Compound & Space group & System & Method & Remark & Result \\
\hline
Ta₂AlC & P6₃/mmc, no. 194 & tungsten hopping between interstitial positions & DFT-r2SCAN & - & m_W at the TS 0.0 μ_B; saddle-point relaxation volume 17.4 Å^3; shortest W-Al interatomic distance at the saddle point 2.47 Å; shortest W-Ta interatomic distance at the saddle point 2.64 Å \\
molybdenum & Im3̄m, no. 229 & tungsten as a solute on the (110) face, W adatom at the step of unreconstructed vicinal (5 4 1̄), 11.5 Å wide terraces, one W every 8.1 Å along the [11̄1] step direction & r2SCAN+rVV10 on rescaled PBEsol geometries & - & W site moment, m(W) 0.0 μ_B \\
ruthenium aluminide & Pm3̄m, no. 221 & substitutional W on the Al site at the [001](110) unstable stacking fault & DFT-r2SCAN & this method probably overstates the magnetism & μ(W) at the nearest site to the fault plane 0.04 μ_B; m_W away from the fault (bulk-like site) 0.00 μ_B \\
copper & Fm3̄m, no. 225 & tungsten as a solute on the (111) face, stepped (557) surface, no reconstruction, close-packed A steps separated by 12.4 Å terraces, one topmost-layer Cu replaced by W every 7.6 Å along the bottom of the step & DFT-PBEsol & - & W site moment, m(W) 0.0 μ_B \\
ZrB2 & P6/mmm & W migration by the interstitial mechanism & DFT-r2SCAN & - & m_W at the TS 0.0 μ_B; saddle-point relaxation volume 32.4 Å^3; shortest W-B interatomic distance at the saddle point 1.95 Å; shortest W-Zr interatomic distance at the saddle point 2.43 Å \\
pentatitanium trisilicide & P6₃/mcm, no. 193 & tungsten hopping between interstitial positions & DFT-r2SCAN & - & magnetic moment of W in the lowest-energy state 0.0 μ_B; ΔV_rel (ground state) 17.8 Å^3; shortest W-Ti distance in the lowest-energy state 2.64 Å; shortest W-Si distance in the lowest-energy state 2.83 Å \\